DFT results

Q: What does DFT (LDA) give for a (10-10)-oriented surface of Y3AsS2 in P-3m1 (d_slab = 3.4 Å) (remark: doubtful)?
A: The DOS within ~0.2 eV of E_F is 0.231 states/eV per atom.

Task: estimate the DFT-r2SCAN result for a (100)-oriented surface of Ru2O5 in C2/m (d_slab = 7.7 Å).
Answer: DOS within ~0.2 eV of E_F 0.563 states/eV per atom

Q: What does SOGGA give for Ca3RhIn3Ge2 in P-62m?
A: The DOS within ~0.2 eV of E_F is 0.615 states/eV per atom.

Task: estimate the DFT-r2SCAN result for the (11-20) surface of SrCaAu2Zn2 in P-3m1 (11.3 Å film).
Answer: DOS within ~0.2 eV of E_F 0.531 states/eV per atom